At the HSE06 level, Sn on Si's site next to interstitial Li in alpha-quartz SiO2 (space group P3221) (charge 0, spin 1/2, about C1 symmetry, nucleus: Sn with 4 O at 1.96 to 2.11 Å, part of the defect and with the most spin) (remark: the isotropic part lacks core polarization) shows an isotropic ¹¹⁹Sn hyperfine coupling constant A_iso of -15490 MHz and an anisotropic part (A∥ − a)/2 of the ¹¹⁹Sn hyperfine interaction of -212 MHz.

According to PBEsol on r2SCAN geometries, the N recoil in boron nitride (hexagonal BN structure, atom with 3 B neighbours, 192 atoms at 0 K, lattice from r2SCAN+rVV10, recoil direction [0 -1 1 0.32] (63° from a bond), passing 1.2 Å from the B atom 2.6 Å along the path, one run with a 24.8 eV recoil) (remark: not checked against measurements) has a stored energy E_stored of the displacement damage after structural relaxation of 10.37 eV.

At the RPBE on rescaled PBEsol geometries level, a freestanding 0.68 nm thick membrane with (111) surface orientation, made of platinum (space group Fm-3m) (3-atomic-layer slab, ordered Cl adsorption on the top side at a coverage of 7.5 × 10¹⁴ atoms/cm²) (remark: this method missed its lab check on elements' work functions) shows an electron work function W, mean of the top and bottom sides of 5.52 eV.

According to r2SCAN, an O vacancy with added 2 F near the interface of orthorhombic HfO2(100) on amorphous SiO2 (0.3 Å into the orthorhombic HfO2 from interface 1) (remark: one site in one model; a metastable level in HSE06; the same calculation in HSE06 missed its lab check) has a thermodynamic transition level (+1/0) with respect to the valence band maximum of orthorhombic HfO2 of 0.49 eV.

According to PBEsol on HSE06 geometries, a N–vacancy defect pair (N_P–V_In) in zinc-blende indium phosphide (space group F-43m) (charge -2, spin 1/2, about Cs symmetry, nucleus: P with 4 In at 2.56 to 2.58 Å, 4.04 Å from the atom with the most spin) (remark: the isotropic part lacks core polarization; in a test radical the isotropic part was over 25% off the all-electron value) has an isotropic hfcc a(³¹P) of 29.5 MHz and a ³¹P anisotropic hyperfine coupling constant b (A∥ = a + 2b) of 16.9 MHz.

At the DD-PBE0 on HSE06 geometries level, a Be–Be defect pair (Be_C–Be_C) in diamond (carbon) (q = 0, S = 1, approx. C3v) shows a net spin magnetization summed over all Be sites of 0.18 electrons and a net spin magnetization summed over all C sites of 1.81 electrons.

At the r2SCAN ΔSCF on r2SCAN+rVV10 geometries level, a Zr atom (bonded to 4 Cl, and to 2 O of the surface) of intact adsorbed ZrCl4 on bare amorphous Al2O3 (coverage 0.90 per nm²) (remark: not checked against measurements; one small patch, and a learned potential made the glass; at best metastable, as a reacted form is lower; less sure for a transition metal in a compound) shows a Zr 3d5/2 XPS peak shift in binding energy, referenced to Zr with 4 bonded Cl neighbours in ZrCl4 vapour of -0.93 eV, an initial-state term of ΔEB(Zr 3d5/2) relative to Zr attached to 4 Cl in ZrCl4 gas of 0.05 eV and a final-state contribution to the Zr 3d5/2 core-level shift relative to Zr bonded to 4 Cl in gas-phase ZrCl4 of -0.98 eV.

At the r2SCAN level, an O atom (of a hydroxyl; neighbours In at 2.11 Å (which has 5 O), Ga at 2.18 Å (5 O), In at 2.29 Å (5 O); H at 0.978 Å; 0.98 Å from the defect) at interstitial H (charge -1; as a hydroxyl; nearest metals Ga at 2.5 Å, In at 2.6 Å, In at 2.7 Å, Ga at 2.8 Å and In at 3.5 Å) in amorphous indium-gallium oxide (2:1 In:Ga) (remark: such values missed their lab check; a learned potential made the glass; it may ionize in a larger cell; metals trap two of the electrons, and in HSE06 such forms are almost never as stable as charge +1) shows a C_Q (e²qQ/h) of ¹⁷O of -5.98 MHz and an asymmetry parameter of the nuclear quadrupole interaction of 0.70.

According to HSE06 on r2SCAN geometries, InAlP2 (P-4m2) with 6.25% of the P sites occupied by Te (1.4×10²¹ cm⁻³) (non-SOC calculation, ordered alloy host at its undoped r2SCAN lattice constants, periodic neutral impurity array) (remark: this method missed its lab check) has a computed band gap change of the undoped host at the same electron concentration in a jellium background of -0.070 eV.

At the r2SCAN+rVV10 level, initially bare Ag(111), after adsorbing 6.9 Br per nm² (0.86 nm² cell) (remark: a rebuilt layer, which a real surface needn't reach) shows a number of broken back bonds per cell of 8.

According to HSE06, H interstitial near the interface between HfO2 and Ga-terminated GaAs(001) (0.1 Å into the amorphous HfO2 from interface 2, the lower cation-terminated (001) face of GaAs against HfO2, bonded to 1 O at charge +1, bonded to 1 Ga + 1 Hf at charge -1) (remark: one site in one model; one charge is only metastable; the H stays a proton, with its electrons on the stack's own atoms; this method missed its lab check) has a (+1/0) charge transition level above the VBM of GaAs of 1.51 eV, an E_CBM(GaAs) − ε(+1/0) of -0.26 eV, a +1/0 CTL referenced to the VBM of amorphous HfO2 of 3.71 eV and an EC − Et (+1/0, a-HfO2) of 1.85 eV.

According to r2SCAN+rVV10, a top Fe atom (originally bonded to 5 Cl) carrying 1 CH3CN on (10-14) FeCl2 surface (periodic surface cell, 1.50 nm² in area) has a Bader atomic charge of Fe of 1.37 e, a summed ligand Bader charge of 0.03 e, a Δz(Fe), outward positive of 0.41 angstrom, a bond length from the Fe atom to its nearest bonded surface atom of 2.34 angstrom and a number of remaining Fe–surface bonds of 5.

According to rev-vdW-DF2//r2SCAN+rVV10, a neutral Se atom on As's site in clean GaAs(001)-c(4×4)β surface (slab model with a 1.28 nm² lateral cell) (remark: r2SCAN+rVV10 missed its lab check; may include the trapping of the dopant's carrier; the dopant has lost some of that site's bonds) has a segregation energy from the eighth atomic layer to the second atomic layer (a fourfold site next to two anions) (negative if favourable) of -0.06 eV and a segregation energy from the eighth atomic layer to the second atomic layer (a threefold site next to one anion) (negative if favourable) of -0.55 eV.

According to ωB97M-V/SMD//B3LYP-D4, the fourth transition state in the aqueous cleavage of the Ge-O bond of Ge(OH)3-OSiH3 (a cluster model of SiGe's oxide) by acid hydrolysis with H3O⁺ (4 further explicit waters, etchant at 1 mol/L, associative path; at this point: Ge-O breaks) has a bond order (Wiberg) of the Ge–O linkage to the departing fragment of 0.17, an IAO atomic charge at the Ge centre of 1.76 e and a partial charge on the leaving oxygen from intrinsic atomic orbital analysis of -0.88 e.

According to ωB97M-V/C-PCM//B3LYP-D4, the aqueous cleavage of the Si-C bond of SiF3-C6H5 (a cluster model of a low-k film, as made or after a plasma) by HF2⁻ (3 further explicit waters, etchant at 1 mol/L, associative path) (remark: this method missed its lab check) has a Gibbs free energy of the reactant complex relative to the separated reactants at 25 °C of 32.6 kJ mol⁻¹, a ΔG for forming the first intermediate, an adduct, from the separate reactants at 25 °C of -6.2 kJ mol⁻¹, a ΔG(separated reactants → TS2) for Si–F bond formation with transfer of H at 25 °C of 18.1 kJ mol⁻¹, a ΔG(separated reactants → adduct Int2) at 25 °C of 14.1 kJ mol⁻¹, a free energy of transition state 3 relative to the isolated reactants, Si-C rupture and H transfer, 25 °C of 79.9 kJ mol⁻¹ and a ΔGPC relative to isolated reactants (T = 25 °C) of -108.8 kJ mol⁻¹.

According to RPBE//rev-vdW-DF2, the reaction CH3CH2CH3* → CH3CH2CH2* + H* on Al-terminated D023-ZrAl3(110) (remark: the reactant is unbound in this method, so this means little) has a forward activation barrier from the adsorbed reactant of 1.55 eV.